- Y4Zn3Al in R-3m, (10-10) surface, 5.8 Å film: r2SCAN density of states within about 0.2 eV of the Fermi level 0.870 states/eV per atom